When GeCl3 (R-3, No. 148) is calculated with HSE06+D3, the calculated band gap is 4.9 eV.

When SrBi2O6 (P-31m, No. 162) (under 7.5 GPa) is calculated with MS-PBEl, the hole eff. mass (directional harmonic avg.) is 3.682 m0.

We ran DFT-PBEsol on Zr5Ti3Co2Ag6 (I4mm) and found that its net spin moment is 0.1 μB/atom.

When MnIrCoSn (F-43m, No. 216) is calculated with MVS, the net spin moment is 1.3 μB/atom.